When CrN2 (space group P6_3/mmc, #194) is calculated with DD-r2SCANH, the calculated widest gap near the Fermi level is 0.854 eV and the calculated gap between filled and empty levels is 0.854 eV.
We ran DFT-HSE06 on SrRuTeO6 (space group P312, #149) and found that its lattice constant a is 5.219 Å and its lattice constant c is 5.381 Å.
When a neutral Si vacancy (site 3 of 9) in SnGe2Si13 (space group Cm) (32-atom cell, from the pure elements) is calculated with PET-OMat-S (machine-learned potential), the formation energy is 3.1 eV.
We ran DFT-HSE06 on a (001) thin film of Ag4SnSe5 (about 8 Å thick, with zirconium in place of the outermost tin) and found that its calculated band gap is 0.0 eV.
When RbAuC2 (space group P4/mmm, #123) is calculated with DFT-r2SCAN, the calculated widest gap near the Fermi level is 2.228 eV and the calculated gap between filled and empty levels is 2.228 eV.
When the neutral point defect V_Rh in CaRh3Sn2 (space group P6mm, #183) (36-atom cell, chemical potentials of the pure elements) is calculated with PET-MAD-S 1.6 (machine-learned potential), the formation energy is 1.1 eV.
When TiMn2Al (space group Fm-3m, #225) is calculated with DFT-PBEsol, the volume is 13 Å³ per atom.
When MgCdSeTe (space group Cc, #9) is calculated with optB86b-vdW, the electron effective mass is 0.13 electron masses.
We ran DFT-HSE06 on the (110) surface plane of Hf5Zn (space group P4/mmm, #123) (6.7 Å thick film) and found that its density of states within about 0.2 eV of the Fermi level is 1.087 states/eV per atom.
When a neutral In vacancy (site 3 of 6) in In3PAs2 (space group P3m1) (48-atom cell) is calculated with r2SCAN+rVV10 (remark: doubtful: the moment doesn't fit the electron count, so bands are partly filled on this k-mesh), the net spin moment of the cell is 0.556 μB and the largest spin moment on one atom is 0.121 μB.
When the (001) surface plane of PbO (space group P2_12_12_1, #19) (13.0 Å thick film) is calculated with r2SCAN+rVV10, the calculated band gap is 1.9 eV. In the lab, bulk PbO (α-PbO litharge, tetragonal, P4/nmm) shows a band gap of 1.92 eV.
When the (11-20) surface plane of NbRuCo (space group P6_3/mmc, #194) (8.4 Å thick film) is calculated with DFT-HSE06 (remark: doubtful: it includes the strain energy of another functional's geometry), the surface energy is 2.8 J/m².
We ran SOGGA on EuSnF7 (space group P2_1, #4) and found that its magnetic moment is 0.7 μB per atom.
When PdNiGe (space group P4/nmm, #129) is calculated with DFT-PBEsol, the density of states within about 0.4 eV of the Fermi level is 0.221 states/eV per atom.
We ran MACE-MPA-0 (machine-learned potential) on the point defect Te_As in Ba2Ag2AsSb (space group P-6m2, #187) (1/4 substitution) and found that its substitution energy is -0.6 eV.
We ran HISS on the (100) surface plane of BaAlSiF (space group P4/nmm, #129) (4.2 Å thick film) and found that its calculated band gap is 1.2 eV.
We ran HISS+SOC on the (010) surface plane of Be2ZnTe3 (space group Cc, #9) (18.3 Å thick film) and found that its ionization energy is 5.7 eV.
We ran DFT-HSE06 on Ba8Pd4Te3S (space group C2/m, #12) and found that its energy of mixing from Ba2PdS and Ba2PdTe in the Imma structure is 21.19 meV/atom.
We ran HISS on the (100) surface of Sc2Al3Ge2 (space group C2/m) (9.6 Å film) and found that its calculated band gap is 0.0 eV.
We ran DFT-HSE06 on Fe4Rh5Cu (space group P4/mmm, #123) and found that its density of states within about 0.2 eV of the Fermi level is 0.157 states/eV per atom, its spin polarisation near the Fermi level is -5.91 % and its largest spin moment on one atom is 3.721 μB.
We ran optB88-vdW on the (111) surface of SrTl3 (space group Pm-3m) (11.3 Å film) (remark: doubtful: the cells may differ in a second way, such as a distortion that only some of them made, so their differences needn't come from the stated change) and found that its density of states within about 0.2 eV of the Fermi level is 0.826 states/eV per atom.
When the neutral point defect V_Si (6-fold site) in LaRhSi2 (space group P2_1/m, #11) (32-atom cell, chemical potentials of the pure elements) is calculated with DFT-r2SCAN, the formation energy is 1.3 eV.
We ran DFT (LDA) on CoNiCuAl3 (space group P4mm, #99) (remark: doubtful: it includes the strain energy of another functional's geometry) and found that its formation energy is -0.5 eV per atom.
We ran DFT-PBEsol on the (11-20) surface plane of CaAg2S2 (space group P-3m1, #164) (6.2 Å thick film) and found that its surface energy is 0.7 J/m².